DFT results

[r2SCAN] TiNb7Si8O32 [I-42m, #121]: D_calc = 4.70 g/cc, energy relative to the most stable decomposition products = 98 meV atom⁻¹, E_coh = 6.55 eV per atom, DOS at the Fermi level = 0.14 per eV per atom
[r2SCAN+rVV10] Ba3Ag4Sn4 [Immm]: D_calc = 7.05 g/cc, energy relative to the most stable decomposition products = 82 meV atom⁻¹, E_coh = 3.47 eV per atom, DOS at the Fermi level = 0.74 per eV per atom
[r2SCAN] Pr3Au5In [Amm2, #38]: D_calc = 11.83 g/cc, energy relative to the most stable decomposition products = 9 meV atom⁻¹, DOS at the Fermi level = 0.72 per eV per atom
[r2SCAN] Ag2GaBSe4 [I-4, #82]: D_calc = 5.79 g/cc, energy relative to the most stable decomposition products = 30 meV atom⁻¹, E_coh = 3.44 eV per atom
[r2SCAN0] Rb16Hg7CrF32 [P4/mmm, #123]: D_calc = 5.09 g/cc, energy relative to the most stable decomposition products = 47 meV atom⁻¹
[r2SCAN] NaCu2Al3 [P6/mmm, #191]: D_calc = 3.82 g/cc, energy relative to the most stable decomposition products = 117 meV atom⁻¹, E_coh = 3.34 eV per atom, DOS at the Fermi level = 0.38 per eV per atom
[r2SCAN+rVV10] Cu6VWSe8 [F-43m, #216]: D_calc = 6.01 g/cc, energy relative to the most stable decomposition products = 38 meV atom⁻¹, E_coh = 4.14 eV per atom
[r2SCAN] Rb2TiO3 (rubidium metatitanate) [Cmce, #64]: D_calc = 3.70 g/cc, energy relative to the most stable decomposition products = 6 meV atom⁻¹, E_coh = 5.07 eV per atom
[r2SCAN] SrGeTeO6 [P312, #149]: D_calc = 5.24 g/cc, energy relative to the most stable decomposition products = -58 meV atom⁻¹, E_coh = 4.75 eV per atom
[r2SCAN] W11Cr5 [Pm, #6]: D_calc = 15.96 g/cc, energy relative to the most stable decomposition products = 153 meV atom⁻¹, E_coh = 6.41 eV per atom, DOS at the Fermi level = 0.37 per eV per atom
[r2SCAN+rVV10] AgInS2 (silver indium sulfide) [P-4m2, #115]: D_calc = 4.92 g/cc, energy relative to the most stable decomposition products = 10 meV atom⁻¹, E_coh = 3.52 eV per atom [measured: AgInS2 (chalcopyrite, I-42d): density 5 g/cm³ (X-ray)]
[r2SCAN+rVV10] Na3GeSe3 [P2_1/c, #14]: D_calc = 3.60 g/cc, energy relative to the most stable decomposition products = -1 meV atom⁻¹, E_coh = 3.25 eV per atom